{"formula": "MgAu2S4", "sg": "I41/a", "xc": "PBEsol0", "calculated energy band gap [eV]": 2.15}